| compound | case | functional | remark | Arrhenius activation energy Ea,des for desorption of the intact molecule, T = 250 °C [eV] | log10 of the molecular desorption rate constant in s⁻¹ at 150 °C | log10 of the molecular desorption rate constant in s⁻¹ at 250 °C | log10 of the molecular desorption rate constant in s⁻¹ at 350 °C | log10 of the molecular desorption rate constant in s⁻¹ at 450 °C |
|---|---|---|---|---|---|---|---|---|
| a-SiO₂ with a surface OH coverage of 4.1 per nm² | butylsilane adsorbed, simulation cell cross-section 1.45 nm² | transition-state theory on ωB97M-V//r²SCAN+rVV10 | not checked against measurements; one patch of a glass that a learned potential made; the slab has a lower form | 0.66 | 9.5 | 11.0 | 12.0 | 12.7 |